crystal, method, remark, result
amorphous 75Al2O3·25La2O3, r2SCAN+rVV10, a learned potential made the glass; this method failed its lab check; its conductivities tend to be low, Allen-Feldman thermal conductivity (100 K) 0.426 W/(m K); Allen-Feldman thermal conductivity (150 K) 0.636 W/(m K); Allen-Feldman thermal conductivity (200 K) 0.794 W/(m K); Allen-Feldman thermal conductivity (250 K) 0.909 W/(m K); Allen-Feldman thermal conductivity (400 K) 1.10 W/(m K); Allen-Feldman thermal conductivity (500 K) 1.16 W/(m K)
a-Hf0.71La0.23Al0.06O1.006N0.566, r2SCAN+rVV10, a learned potential made the glass; this method failed its lab check; its conductivities tend to be low, Allen-Feldman thermal conductivity (600 K) 0.873 W/(m K)
amorphous Ti57Zr23Pb20 oxide, r2SCAN+rVV10, a learned potential made the glass; this method failed its lab check; its conductivities tend to be low, Allen-Feldman thermal conductivity (100 K) 0.401 W/(m K); Allen-Feldman thermal conductivity (150 K) 0.581 W/(m K); Allen-Feldman thermal conductivity (200 K) 0.713 W/(m K); Allen-Feldman thermal conductivity (250 K) 0.807 W/(m K); Allen-Feldman thermal conductivity (400 K) 0.958 W/(m K); Allen-Feldman thermal conductivity (500 K) 1.00 W/(m K)
a-Zr0.34La0.31Mg0.24Hf0.11O1.332N0.182, r2SCAN+rVV10, a learned potential made the glass; this method failed its lab check; its conductivities tend to be low, Allen-Feldman thermal conductivity (600 K) 0.936 W/(m K)
amorphous Sn51Zn29Zr11In9 oxide, r2SCAN+rVV10, a learned potential made the glass; this method failed its lab check; its conductivities tend to be low, Allen-Feldman thermal conductivity (100 K) 0.455 W/(m K); Allen-Feldman thermal conductivity (150 K) 0.610 W/(m K); Allen-Feldman thermal conductivity (200 K) 0.717 W/(m K); Allen-Feldman thermal conductivity (250 K) 0.792 W/(m K); Allen-Feldman thermal conductivity (400 K) 0.908 W/(m K); Allen-Feldman thermal conductivity (500 K) 0.943 W/(m K)
amorphous 73.9Al2O3·26.1HfO2, r2SCAN+rVV10, a learned potential made the glass; this method failed its lab check; its conductivities tend to be low, Allen-Feldman thermal conductivity (100 K) 0.465 W/(m K); Allen-Feldman thermal conductivity (150 K) 0.748 W/(m K); Allen-Feldman thermal conductivity (200 K) 0.972 W/(m K); Allen-Feldman thermal conductivity (250 K) 1.14 W/(m K); Allen-Feldman thermal conductivity (400 K) 1.42 W/(m K); Allen-Feldman thermal conductivity (500 K) 1.52 W/(m K)
amorphous Si76H24 at 2.041 g/cm³, r2SCAN+rVV10, a learned potential made the glass; this method failed its lab check; its conductivities tend to be low, Allen-Feldman thermal conductivity (600 K) 0.606 W/(m K)
amorphous 73.9Ga2O3·26.1SiO2, r2SCAN+rVV10, a learned potential made the glass; this method failed its lab check; its conductivities tend to be low, Allen-Feldman thermal conductivity (100 K) 0.468 W/(m K); Allen-Feldman thermal conductivity (150 K) 0.623 W/(m K); Allen-Feldman thermal conductivity (200 K) 0.724 W/(m K); Allen-Feldman thermal conductivity (250 K) 0.794 W/(m K); Allen-Feldman thermal conductivity (400 K) 0.904 W/(m K); Allen-Feldman thermal conductivity (500 K) 0.938 W/(m K)
amorphous Ge40Ga26Se34, r2SCAN+rVV10, a learned potential made the glass; this method failed its lab check; its conductivities tend to be low, Allen-Feldman thermal conductivity (100 K) 0.241 W/(m K); Allen-Feldman thermal conductivity (150 K) 0.267 W/(m K); Allen-Feldman thermal conductivity (200 K) 0.278 W/(m K); Allen-Feldman thermal conductivity (250 K) 0.284 W/(m K); Allen-Feldman thermal conductivity (400 K) 0.290 W/(m K); Allen-Feldman thermal conductivity (500 K) 0.292 W/(m K)
amorphous 76.3SiO2·20.6MgO·3.1P2O5, r2SCAN+rVV10, a learned potential made the glass; the cells have voids; this method failed its lab check; its conductivities tend to be low, Allen-Feldman thermal conductivity (600 K) 1.11 W/(m K)
a-Ge15P10Te35Se40, r2SCAN+rVV10, a learned potential made the glass; this method failed its lab check; its conductivities tend to be low, Allen-Feldman thermal conductivity (100 K) 0.115 W/(m K); Allen-Feldman thermal conductivity (150 K) 0.120 W/(m K); Allen-Feldman thermal conductivity (200 K) 0.122 W/(m K); Allen-Feldman thermal conductivity (250 K) 0.123 W/(m K); Allen-Feldman thermal conductivity (400 K) 0.124 W/(m K); Allen-Feldman thermal conductivity (500 K) 0.124 W/(m K)
a-In8As20Te26Se46, r2SCAN+rVV10, a learned potential made the glass; this method failed its lab check; its conductivities tend to be low, Allen-Feldman thermal conductivity (600 K) 0.143 W/(m K)
a-Ge5Sb8Te37S50, r2SCAN+rVV10, a learned potential made the glass; this method failed its lab check; its conductivities tend to be low, Allen-Feldman thermal conductivity (100 K) 0.134 W/(m K); Allen-Feldman thermal conductivity (150 K) 0.141 W/(m K); Allen-Feldman thermal conductivity (200 K) 0.144 W/(m K); Allen-Feldman thermal conductivity (250 K) 0.146 W/(m K); Allen-Feldman thermal conductivity (400 K) 0.148 W/(m K); Allen-Feldman thermal conductivity (500 K) 0.148 W/(m K)
a-Si45C22N11H22 (2.372 g/cm3), r2SCAN+rVV10, a learned potential made the glass; this method failed its lab check; its conductivities tend to be low, Allen-Feldman thermal conductivity (600 K) 0.997 W/(m K)
amorphous 47.2In2O3·42.5ZnO·10.2Ga2O3, r2SCAN+rVV10, a learned potential made the glass; this method failed its lab check; its conductivities tend to be low, Allen-Feldman thermal conductivity (100 K) 0.447 W/(m K); Allen-Feldman thermal conductivity (150 K) 0.580 W/(m K); Allen-Feldman thermal conductivity (200 K) 0.670 W/(m K); Allen-Feldman thermal conductivity (250 K) 0.731 W/(m K); Allen-Feldman thermal conductivity (400 K) 0.823 W/(m K); Allen-Feldman thermal conductivity (500 K) 0.849 W/(m K)
a-As31Te11Se58, r2SCAN+rVV10, a learned potential made the glass; this method failed its lab check; its conductivities tend to be low, Allen-Feldman thermal conductivity (600 K) 0.146 W/(m K)
a-Si11Te89, r2SCAN+rVV10, a learned potential made the glass; this method failed its lab check; its conductivities tend to be low, Allen-Feldman thermal conductivity (600 K) 0.129 W/(m K)
a-Hf0.7Si0.3O0.8N0.8, r2SCAN+rVV10, a learned potential made the glass; this method failed its lab check; its conductivities tend to be low, Allen-Feldman thermal conductivity (600 K) 0.862 W/(m K)
amorphous Hf54Al46 oxide, r2SCAN+rVV10, a learned potential made the glass; this method failed its lab check; its conductivities tend to be low, Allen-Feldman thermal conductivity (600 K) 1.04 W/(m K)
amorphous 69.1HfO2·26.2SiO2·4.7Al2O3, r2SCAN+rVV10, a learned potential made the glass; this method failed its lab check; its conductivities tend to be low, Allen-Feldman thermal conductivity (600 K) 0.865 W/(m K)
amorphous 74.2SiO2·12.4Al2O3·13.5CaO, r2SCAN+rVV10, a learned potential made the glass; the cells have voids; this method failed its lab check; its conductivities tend to be low, Allen-Feldman thermal conductivity (100 K) 0.449 W/(m K); Allen-Feldman thermal conductivity (150 K) 0.625 W/(m K); Allen-Feldman thermal conductivity (200 K) 0.747 W/(m K); Allen-Feldman thermal conductivity (250 K) 0.834 W/(m K); Allen-Feldman thermal conductivity (400 K) 0.988 W/(m K); Allen-Feldman thermal conductivity (500 K) 1.04 W/(m K)
a-Ge35Sb26Se39, r2SCAN+rVV10, a learned potential made the glass; this method failed its lab check; its conductivities tend to be low, Allen-Feldman thermal conductivity (100 K) 0.165 W/(m K); Allen-Feldman thermal conductivity (150 K) 0.174 W/(m K); Allen-Feldman thermal conductivity (200 K) 0.178 W/(m K); Allen-Feldman thermal conductivity (250 K) 0.180 W/(m K); Allen-Feldman thermal conductivity (400 K) 0.182 W/(m K); Allen-Feldman thermal conductivity (500 K) 0.183 W/(m K)
amorphous 78.5HfO2·10.5Y2O3·11SiO2, r2SCAN+rVV10, a learned potential made the glass; this method failed its lab check; its conductivities tend to be low, Allen-Feldman thermal conductivity (100 K) 0.392 W/(m K); Allen-Feldman thermal conductivity (150 K) 0.542 W/(m K); Allen-Feldman thermal conductivity (200 K) 0.655 W/(m K); Allen-Feldman thermal conductivity (250 K) 0.737 W/(m K); Allen-Feldman thermal conductivity (400 K) 0.869 W/(m K); Allen-Feldman thermal conductivity (500 K) 0.911 W/(m K)
a-Ga17Ge45Te12Se26, r2SCAN+rVV10, a learned potential made the glass; this method failed its lab check; its conductivities tend to be low, Allen-Feldman thermal conductivity (100 K) 0.201 W/(m K); Allen-Feldman thermal conductivity (150 K) 0.219 W/(m K); Allen-Feldman thermal conductivity (200 K) 0.226 W/(m K); Allen-Feldman thermal conductivity (250 K) 0.230 W/(m K); Allen-Feldman thermal conductivity (400 K) 0.234 W/(m K); Allen-Feldman thermal conductivity (500 K) 0.235 W/(m K)
amorphous C58H32B10 at 2.536 g/cm³, r2SCAN+rVV10, a learned potential made the glass; the glass is under strong stress; this method failed its lab check; its conductivities tend to be low, Allen-Feldman thermal conductivity (600 K) 2.53 W/(m K)
amorphous 20Li2O-80GeO2 (mol%), r2SCAN+rVV10, a learned potential made the glass; this method failed its lab check; its conductivities tend to be low, Allen-Feldman thermal conductivity (100 K) 0.413 W/(m K); Allen-Feldman thermal conductivity (150 K) 0.551 W/(m K); Allen-Feldman thermal conductivity (200 K) 0.641 W/(m K); Allen-Feldman thermal conductivity (250 K) 0.702 W/(m K); Allen-Feldman thermal conductivity (400 K) 0.802 W/(m K); Allen-Feldman thermal conductivity (500 K) 0.835 W/(m K)
amorphous Ge25Se46S29, r2SCAN+rVV10, a learned potential made the glass; this method failed its lab check; its conductivities tend to be low, Allen-Feldman thermal conductivity (600 K) 0.142 W/(m K)
amorphous Sb31Se69, r2SCAN+rVV10, a learned potential made the glass; this method failed its lab check; its conductivities tend to be low, Allen-Feldman thermal conductivity (100 K) 0.144 W/(m K); Allen-Feldman thermal conductivity (150 K) 0.153 W/(m K); Allen-Feldman thermal conductivity (200 K) 0.156 W/(m K); Allen-Feldman thermal conductivity (250 K) 0.158 W/(m K); Allen-Feldman thermal conductivity (400 K) 0.160 W/(m K); Allen-Feldman thermal conductivity (500 K) 0.160 W/(m K)
a-Si18C57H25 (2.700 g/cm3), r2SCAN+rVV10, a learned potential made the glass; the glass is under strong stress; this method failed its lab check; its conductivities tend to be low, Allen-Feldman thermal conductivity (600 K) 1.48 W/(m K)
amorphous Hf60Sr33Ti7 oxide, r2SCAN+rVV10, a learned potential made the glass; this method failed its lab check; its conductivities tend to be low, Allen-Feldman thermal conductivity (600 K) 0.800 W/(m K)
a-Ge48Te25Se27, r2SCAN+rVV10, a learned potential made the glass; this method failed its lab check; its conductivities tend to be low, Allen-Feldman thermal conductivity (100 K) 0.170 W/(m K); Allen-Feldman thermal conductivity (150 K) 0.180 W/(m K); Allen-Feldman thermal conductivity (200 K) 0.184 W/(m K); Allen-Feldman thermal conductivity (250 K) 0.185 W/(m K); Allen-Feldman thermal conductivity (400 K) 0.188 W/(m K); Allen-Feldman thermal conductivity (500 K) 0.188 W/(m K)
amorphous 81SnO2·16.4GeO2·2.6Ga2O3, r2SCAN+rVV10, a learned potential made the glass; this method failed its lab check; its conductivities tend to be low, Allen-Feldman thermal conductivity (600 K) 0.886 W/(m K)